Simulation summary

Task: estimate the DFT (r2SCAN) result for Zn2SnO4 (Pbam).
Answer: lattice parameter a 5.198 Å, b lattice parameter 9.592 Å, lattice parameter c 3.259 Å, crystallographic density D_x 6.407 g cm⁻³, average distance from each atom to its closest neighbor 1.957 Å and minimum nearest-neighbour distance 1.933 Å
Experimentally, Zn2SnO4 (spinel, Fd-3m) has a density of 6.393 g/cm³ (X-ray density).

Task: estimate the DFT (PBEsol) result for the B_C defect in GeSiCSn (P3m1) (ε_biaxial = -3%, strain plane (0001) in the ordered-cell basis, B doping level 25%).
Answer: lattice parameter a 3.594 Å, lattice parameter c 6.333 Å, mean separation between the doped site and its nearest neighbour (NN) 1.968 Å and relative change in volume per atom 1.294 %

Task: estimate the DFT (r2SCAN) result for the C_N defect (next to 2 Mo and 4 Nb) in NbMoN2 (Pmm2) (doped with 12.5% carbon).
Answer: lattice parameter a 2.845 Å, b lattice parameter 2.920 Å, lattice parameter c 5.054 Å, average nearest-neighbor distance at the 6-coordinate dopant site 2.204 Å and relative change in volume per atom 0.435 %

Q: What does DFT (PBEsol) give for the Al_Co defect in CoCu (R-3m) (doped with 6.25% aluminum)?
A: The lattice parameter a is 2.468 Å, the lattice parameter c is 12.45 Å, the average nearest-neighbor distance at the 12-coordinate dopant site is 2.519 Å and the relative change in volume per atom is 0.720 %.

Task: estimate the DFT (PBEsol) result for VPtNi (C2/c).
Answer: lattice parameter a 4.509 Å, b lattice parameter 7.880 Å, lattice parameter c 4.556 Å, crystallographic density D_x 13.33 g cm⁻³, average distance from each atom to its closest neighbor 2.581 Å and ∠(a, c) of the conventional cell 110.3 degrees

Q: What does DFT (r2SCAN) give for the Mo_Nb defect in HfTaNbC3 (I4mm) (1 out of 5)?
A: The lattice parameter a is 3.195 Å, the lattice parameter c is 13.54 Å, the average nearest-neighbor distance at the 6-coordinate dopant site is 2.272 Å and the relative change in volume per atom is -0.404 %.

Task: estimate the DFT (PBEsol) result for the Ge_In defect (site 2 of 2) in InB2N3 (P3m1) (1 out of 8).
Answer: lattice parameter a 2.819 Å, lattice parameter c 14.88 Å, average nearest-neighbor distance at the 4-coordinate dopant site 1.989 Å and relative change in volume per atom -1.391 %

Task: estimate the DFT (LDA) result for CdHgZnS3 (Imm2).
Answer: lattice parameter a 3.958 Å, b lattice parameter 3.965 Å, lattice parameter c 17.10 Å, crystallographic density D_x 5.874 g cm⁻³, average distance from each atom to its closest neighbor 2.410 Å and minimum nearest-neighbour distance 2.324 Å

Q: What does PBE+D3(BJ) give for LuScO2Br2 (P4mm)?
A: The lattice parameter a is 3.669 Å and the lattice parameter c is 8.274 Å.

Task: estimate the DFT (PBE) result for HgSnNP (P3m1).
Answer: lattice parameter a 3.933 Å, lattice parameter c 6.538 Å, crystallographic density D_x 6.906 g cm⁻³, average distance from each atom to its closest neighbor 2.259 Å and minimum nearest-neighbour distance 2.057 Å

Q: What does PBE+D3(BJ) give for alpha-SnO (P4/nmm)?
A: The lattice parameter a is 3.843 Å and the lattice parameter c is 4.741 Å.
When it is measured, a = 3.802, c = 4.836 Å (litharge type (B10), 299 K).

Q: What does DFT (PBEsol) give for Hf2Ag (I4/mmm)?
A: The lattice parameter a is 3.182 Å, the lattice parameter c is 11.82 Å, the crystallographic density D_x is 12.90 g cm⁻³, the average distance from each atom to its closest neighbor is 2.972 Å and the minimum nearest-neighbour distance is 2.972 Å.

Task: estimate the DFT (PBE) result for the Mg_Al defect in Ga2AlAs3 (I-4m2) (1 out of 5).
Answer: lattice parameter a 4.097 Å, lattice parameter c 17.22 Å, average nearest-neighbor distance at the 4-coordinate dopant site 2.586 Å and relative change in volume per atom 0.990 %

Q: What does r²SCAN+D3(BJ) give for WHfS4 (P-6m2)?
A: The lattice parameter a is 3.337 Å and the lattice parameter c is 12.33 Å.

Q: What does DFT (r2SCAN) give for the Ta_Mo defect (site 3 of 5) in ordered W0.125Mo0.875N (Pmm2) (1 out of 14)?
A: The lattice parameter a is 2.849 Å, the b lattice parameter is 11.44 Å, the lattice parameter c is 4.935 Å, the average nearest-neighbor distance at the 6-coordinate dopant site is 2.224 Å and the relative change in volume per atom is 0.458 %.

Task: estimate the rev-vdW-DF2 result for BiI3-type VBr3.
Answer: lattice parameter a 6.330 Å, lattice parameter c 18.20 Å, crystallographic density D_x 4.585 g cm⁻³, average distance from each atom to its closest neighbor 2.527 Å and mean interlayer d-spacing 6.067 Å
In the lab, it shows a = 6.4, c = 18.53 Å and a density of 4.2 g/cm³ (293 K, pyknometry).